Simulation summary

Gd3O7Sb (Cmcm); HSE06 hybrid DFT; calculated min. direct gap 4.94 eV
silver hexafluoroarsenate (Fm-3m); HSE06 hybrid DFT; calculated min. direct gap 4.07 eV
CuV2O6 (P-1); HSEsol; calculated min. direct gap 3.76 eV; calculated density 3.86 g/cm^3; energy above the lowest-energy combination of other phases -8 meV/atom
ordered AlAs0.5P0.5 (I-42d); HSE06 hybrid DFT; calculated min. direct gap 2.14 eV; calculated energy gap including spin-orbit interaction 2.08 eV
CsSb5Te8 (C2/m); HSE06 hybrid DFT; calculated min. direct gap 0.86 eV
B3NaS5 (P1); HSE06 hybrid DFT; calculated min. direct gap 3.48 eV
pyrochlore Mn2O7Y2; HSE06 hybrid DFT; calculated min. direct gap 2.78 eV; calculated density 5.52 g/cm^3; energy above the lowest-energy combination of other phases -21 meV/atom
calcium cyanate (R3c); HSE06 hybrid DFT; calculated min. direct gap 5.25 eV
Ba2CuO2Cl (R-3m); HSE06 hybrid DFT; calculated min. direct gap 3.88 eV
AgZnInTe3 (Cm); HSE06 hybrid DFT; calculated min. direct gap 1.02 eV
B2CrO6Y (R-3); HSE06 hybrid DFT; calculated min. direct gap 5.16 eV; calculated energy gap including spin-orbit interaction 5.16 eV
lithium scandium tetrafluoride (Pbcn); HSE06 hybrid DFT; calculated min. direct gap 8.98 eV